When Ag-site Zn (site 3 of 4) in Ag2F5 in P-1 (1 of 8 replaced) is calculated with HSE, the density of states within about 0.4 eV of the Fermi energy is 0.097 states/eV per atom.
We ran GGA-PBEsol on the (11-20) surface of Co2AgCu in R-3m (3.9 Å film) and found that its γ_surf is 1.81 J/m2.
We ran PET-OMAD-S (machine-learned potential) on CuCdSi2P4 in I-4 and found that its polycrystalline transverse sound velocity is 2.754 km/s and its Debye temperature from elastic constants is 345.0 K.
When CoMo5Ta6 in Immm is calculated with EAM (force field), the volume per atom is 16.5 Å^3/atom.
We ran PET-OMat-S+D3(BJ) (machine-learned potential) on I-site Te (5-fold site) in SnKFI2 in P21/m (1 of 12 replaced) and found that its ΔE_sub is 1.68 eV.
When a neutral missing C atom in Nb8CN3 in P-3m1 (supercell size: 48 atoms, reference: pure elements) is calculated with PET-MAD-S 1.6 (machine-learned potential), the ΔE_f is 2.66 eV.
We ran r2SCAN+rVV10 on a (0001) slab of Al4CoIr2 in R-3m (13.3-Å-thick slab) and found that its γ_surf is 1.84 J/m2.
We ran mBEEF on the (001) surface of CaZrP in P4/nmm (7.7 Å film) (remark: doubtful) and found that its WF is 2.01 eV.
When Cu-site Zn (next to 5 Al, 2 Cu and 3 Pt) in Al4Cu3Pt2 in P2/m (1 of 12 replaced) is calculated with MACE-MPA-0 (machine-learned potential), the ΔE_sub is 0.20 eV.
We ran MS-PBEl on ordered SrPdSi0.5Ge2.5 in Amm2 (remark: doubtful: it includes the strain energy of another functional's geometry) and found that its mixing enthalpy with respect to I4mm SrPdSi3 and I4mm SrPdGe3 is 8.294 meV per atom.
When ordered Ta0.75Nb0.25NO in C2 is calculated with LDA (remark: doubtful: it includes the strain energy of another functional's geometry), the mixing enthalpy with respect to I41md TaNO and I41md NbNO is 0.063 meV per atom.
We ran rMS-RPBEl on a neutral missing In atom in InCo4Mn in F-43m (supercell size: 24 atoms, reference: pure elements) (remark: doubtful: it includes the strain energy of another functional's geometry) and found that its ΔE_f is 2.74 eV.
When PdNiK4Te4 in C2/m is calculated with PET-OMat-S (machine-learned potential), the polycrystalline transverse sound velocity is 1.516 km/s and the Debye temperature from elastic constants is 158.0 K.
We ran TM on a (11-20) slab of InZr4SiC2 in P-6m2 (8.3-Å-thick slab) (remark: doubtful: it includes the strain energy of another functional's geometry) and found that its γ_surf is 2.21 J/m2.
We ran r²SCAN on In-site Tl in NbInO4 in P2/c (1 of 4 replaced) and found that its a-axis length is 4.889 angstrom, its b is 5.824 angstrom, its length of lattice vector c is 5.173 angstrom, its avg. dopant–NN distance (6 neighbors) is 2.244 angstrom and its relative change in mean atomic volume is 1.457 %.
We ran r²SCAN on As-site P in Al3CuAs2Se2 in P-4m2 (1 of 8 replaced) and found that its ΔE_sub is -0.22 eV.
When Mo9Ti2Hf in Immm is calculated with r²SCAN, the polycrystalline transverse sound velocity is 2.940 km/s and the Debye temperature from elastic constants is 389.6 K.
When a neutral missing Ca atom in Au3Y2Ca2 in R-3m (supercell size: 28 atoms, reference: pure elements) is calculated with GGA-PBEsol, the ΔE_f is 2.07 eV.
We ran rev-vdW-DF2 on a neutral Mg antisite on the Pd site in Ag2PdMg4 in R-3m (supercell size: 28 atoms, reference: pure elements) (remark: doubtful: it includes the strain energy of another functional's geometry) and found that its ΔE_f is 1.55 eV.
We ran GGA-PBEsol on TlMnAlF6 in P312 and found that its maximum spin magnetic moment on a single atom is 4.353 Bohr magnetons.
When Ga2Sr3P4 in C2/c is calculated with revM11, the calculated largest energy gap near the Fermi level is 5.996 eV and the calculated gap between the highest occupied and lowest unoccupied levels is 5.996 eV.
We ran r²SCAN on a neutral missing Co atom in CoFe3 in Cmmm (Co-rich environment, 32 atoms per supercell) and found that its ΔE_f is 2.55 eV.
When the (010) surface of OsBiSe in P21/c (6.4 Å film) is calculated with r²SCAN, the CBM depth below vacuum is 4.38 eV.
We ran GGA-PBEsol on F-site O in CsHF in C2/m (1 of 8 replaced) and found that its net magnetic moment of the simulation cell (spin only) is 1 Bohr magnetons and its maximum spin magnetic moment on a single atom is 0.029 Bohr magnetons.